Within r²SCAN+rVV10, monoclinic BaAgAuGeSe4 (C2) is found to have a Vzz(Au) of -35.8 ×10²¹ V/m², an Au quadrupolar asymmetry parameter ηQ of 0.15, an abs(CQ) for Au of 473 MHz and a maximum gold nuclear quadrupole resonance (NQR) frequency of 238 MHz. Within r²SCAN with HSE06 band edges, Ru_i in tetragonal PTO (P4mm) (at the allowed chemical potentials that minimize its formation energy) (remark: further charges may be stable) is found to have a defect formation energy ΔHD,q (q = +4, EF = EV) of -1.63 eV, a defect formation energy ΔHD,q (q = +3, EF = EV) of -0.87 eV and a defect formation energy ΔHD,q (q = +2, EF = EV) of 0.15 eV. trigonal Ca3TeS2 (P-3m1) was studied in r²SCAN + SOC, where its Seebeck tensor component Saa at 600 K without doping equals -93 μV/K and its intrinsic c-axis thermopower at 600 K equals -1205 μV/K. hexagonal YZr3 (P-6m2) was studied in r2SCAN meta-GGA, where its ΔHf equals 0.09 eV per atom. Within r²SCAN + SOC, orthorhombic CrPd3Au4 (Immm) is found to have a magnetocrystalline anisotropy energy per unit volume of 0.30 MJ/m³ and a MCA energy of 0.24 meV per magnetic atom. The 193Ir nuclear gamma resonance (NGR) spectrum of tetragonal CaIr2Al2 (P4/mbm) was studied in r2SCAN meta-GGA, where its Ir Mössbauer ΔEQ equals -5.67 mm/s, its Vzz(Ir) equals -36.2 ×10²¹ V/m² and its Ir quadrupolar asymmetry parameter ηQ equals 0.33. Fe_Al in monoclinic Ca3AlN3 (P2_1/c) (at the allowed chemical potentials that minimize its formation energy) was studied in r²SCAN with HSE06 band edges (remark: further charges may be stable), where its defect formation energy ΔHD,q (q = +3, EF = EV) equals -2.05 eV, its defect formation energy ΔHD,q (q = +2, EF = EV) equals -1.50 eV and its defect formation energy ΔHD,q (q = +1, EF = EV) equals -0.63 eV. monoclinic NiRhCu3 (Cc) was studied in r²SCAN + SOC, where its orbital contribution to the Ni magnetic moment with spins oriented along [−0.78 0 1] equals 0.047 μ_B, its orbital contribution to the Rh magnetic moment with spins oriented along [−0.78 0 1] equals 0.027 μ_B and its μ_orb of Rh (spins ∥ b) equals 0.027 μ_B.